With r²SCAN, we obtain for H_i near the SiO2/Si0.5Ge0.5(001) interface, Si0.5Ge0.5 strained to Si (d = 5.4 Å from interface 1 into a-SiO2, bonding: 1 O (q = +1), 1 Si (q = -1)) (remark: one site in one model; shallow levels aren't counted; its depth differs with its charge) an equilibrium charge state with E_F = E_VBM of Si0.5Ge0.5 of 1 e and a stable charge state at the CBM of Si0.5Ge0.5 of -1 e.